DFT results

HSE06-D3(BJ)//r2SCAN+rVV10 with a ωB97M-V cluster correction run on α-cristobalite SiO2(101) with 4.9 Si-CH3 per nm², etch step (*O)3Si(CH3) + HF(g) + NH3(g) → (*O)3SiF + CH4(g) + NH3(g) (HF replacing CH3, with NH3 as the proton's relay), 1.63 nm² cell (remark: r2SCAN+rVV10 missed its lab check on barriers) finished: energy barrier from the adsorbed reactants to the transition state = 1.67 eV, transition-state energy minus the sum of the isolated reactant energies = 0.80 eV, reverse barrier height measured from the adsorbed product state = 2.76 eV
HSE06-D3(BJ)//r2SCAN+rVV10 run on chlorine-passivated (2×1) reconstruction of the germanium (001) surface, outside the reaction site, reaction SiH3CH3(g) → SiH3* + CH3* (dissociative adsorption) at the two atoms of one dimer (bare Ge and bare Ge), A = 2.56 nm² per surface cell (remark: r2SCAN+rVV10 missed its lab check on barriers; a higher saddle may lie on the way) finished: activation barrier from the adsorbed state = 1.68 eV, ΔE‡ measured from the infinitely separated reactants = 0.64 eV, reverse activation barrier E_a(rev) = 2.56 eV